Calculations on Pb4SSeTe2 in Pmm2 (-1.6% biaxial strain in the (001) plane) with GFN1-xTB (tight binding) yield a volume per atom of 26.8 Å³/atom.

With LDA, we obtain for GeSi5N8 in Pm (-2.25% biaxial strain in the (100) plane, other dimensions held) (remark: doubtful) an elastic strain energy of 20.92 meV atom⁻¹.

With PBEsol, we obtain for Yb2SO in P4/mmm (-1% biaxial strain in the (001) plane) (remark: 4f levels left out) a calculated energy gap of 1.81 eV.

Calculations on LiMgIn2 in F-43m with PBEsol yield a mean density of states in a window of roughly ±0.2 eV centred on E_F of 0.491 states/eV per atom and a Fermi-surface average of v_F of 9.337 10⁵ m/s.